Calculated properties

- Cr1 N3 Ti1 Zr1 (P3m1): PBE density of states within about 0.4 eV of the Fermi level 0.392 states/eV per atom, spin polarisation near the Fermi level -2.27 %, largest spin moment on one atom 2.255 μB
- CoNi3Si8 (Pmmm): PBE density of states within about 0.4 eV of the Fermi level 0.204 states/eV per atom
- Hf1 N3 Ti1 Zr1 (P3m1): r2SCAN+SOC density of states within about 0.4 eV of the Fermi level 0.339 states/eV per atom
- potarite (PdHg), substitutional Ga on the Hg site, 1 out of 16: PBE density of states within about 0.4 eV of the Fermi level 0.309 states/eV per atom
- Cl3 P1 Y2 (P4/mmm), substitutional Si on the P site, 1 out of 4: LDA (remark: doubtful) density of states within about 0.4 eV of the Fermi level 0.209 states/eV per atom
- ordered Hf0.75Zr0.25N (Pm-3m), neutral Hf vacancy defect, periodic cell with 32 atoms: r²SCAN density of states within about 0.4 eV of the Fermi level 0.282 states/eV per atom
- MgZn2-type ScOs2, substitutional Zr on the Sc site, with 8.33% zirconium: PBE density of states within about 0.4 eV of the Fermi level 0.934 states/eV per atom
- Ag5 Sr2 Zn5 (P6mm), substitutional Pd on the Ag site (6-fold site), with 20% palladium: r²SCAN (remark: doubtful) density of states within about 0.4 eV of the Fermi level 0.450 states/eV per atom
- LaRh3B2 (P6/mmm), neutral La vacancy, 36-atom cell: BLYP density of states within about 0.4 eV of the Fermi level 0.414 states/eV per atom
- HfTiC2 (R-3m), neutral Hf vacancy, 28-atom cell: PBE density of states within about 0.4 eV of the Fermi level 0.290 states/eV per atom
- NbWSSe3 (P3m1), Bi substituting for Se (site 2 of 3), 8.33% Bi: optB88-vdW (remark: doubtful) density of states within about 0.4 eV of the Fermi level 0.527 states/eV per atom
- Ca1 La1 (P4/mmm): PBE density of states within about 0.4 eV of the Fermi level 1.822 states/eV per atom, Drude plasma energy (mean over directions) 3.534 eV, Drude plasma energy (in the basal plane) 3.696 eV, Drude plasma energy (along c) 3.184 eV, resistivity times mean free path, ρλ (mean over directions) 14.14 10⁻¹⁶ Ω m², resistivity times mean free path, ρλ (in the basal plane) 12.65 10⁻¹⁶ Ω m²
- C1 Ge2 Si1 (P3m1): GFN1-xTB (tight binding) density of states within about 0.4 eV of the Fermi level 0.174 states/eV per atom
- Pd1 S3 Se3 Ta2 (Cm): LDA density of states within about 0.4 eV of the Fermi level 0.165 states/eV per atom
- Ag4 In1 (P-6m2), neutral Ag vacancy defect (site 5 of 5), periodic cell with 40 atoms: PBEsol (remark: doubtful) density of states within about 0.4 eV of the Fermi level 0.258 states/eV per atom
- In3PSb2 (P3m1), Pb substituting for In (next to 4 Sb), 1 in 12: r²SCAN density of states within about 0.4 eV of the Fermi level 0.122 states/eV per atom
- white tin (tin), (001) slab, 11.3 Å thin film: PBE density of states within about 0.4 eV of the Fermi level 0.531 states/eV per atom
- Fe9CoPt2 (P2/m): PBEsol density of states within about 0.4 eV of the Fermi level 0.824 states/eV per atom, spin polarisation near the Fermi level -39.29 %, largest spin moment on one atom 2.745 μB
- Ag2 Cr3 Se6 Te1 (P-62m): rev-vdW-DF2 density of states within about 0.4 eV of the Fermi level 0.539 states/eV per atom, spin polarisation near the Fermi level 63.73 %, largest spin moment on one atom 0.678 μB
- Ag (silver) (Fm-3m), substitutional Au atom, 1 out of 27: rev-vdW-DF2 (remark: doubtful) density of states within about 0.4 eV of the Fermi level 0.268 states/eV per atom
- Co2Pd (Immm), Ni substituting for Co, 10% Ni: LDA density of states within about 0.4 eV of the Fermi level 1.121 states/eV per atom, spin polarisation near the Fermi level -60.30 %, net spin moment of the cell 17.48 μB, largest spin moment on one atom 1.702 μB
- MoTe2 (molybdenum ditelluride) (P21/m): PBE+D3(BJ) density of states within about 0.4 eV of the Fermi level 0.368 states/eV per atom
- Bi2 K1 (I41/amd), substitutional Sr on the K site, 25% Sr doping, +3.6% biaxial strain in the (001) plane: PBEsol (remark: doubtful) density of states within about 0.4 eV of the Fermi level 0.451 states/eV per atom
- Ge6 Sb2 Si10 W9 (Cm), close dopant pair: rev-vdW-DF2 density of states within about 0.4 eV of the Fermi level 0.257 states/eV per atom